Calculated properties

[r2SCAN+rVV10] a-SiO₂ with a surface OH coverage of 4.1 per nm², reaction O-H* + Ru(tmm)(CO)3 → O-Ru(CO)3(tmm·H)* (Ru(tmm)(CO)3 = tricarbonyl(trimethylenemethane)ruthenium) at a full inhibitor layer of acetic acid (bound by AcOH + OH* → C2H3O2* + H2O; 3.4 per nm²), less one molecule per cell,, A = 1.45 nm² per cell (remark: one patch of a glass that a learned potential made; the slab has a lower form): interatomic distance between the reacting hydrogen and carbon atoms at the transition state = 1.23 Å, interatomic distance between the reacting ruthenium and oxygen atoms at the transition state = 2.99 Å, interatomic distance between the reacting oxygen and hydrogen atoms at the transition state = 1.60 Å, interatomic distance between the reacting ruthenium and carbon atoms at the transition state = 2.43 Å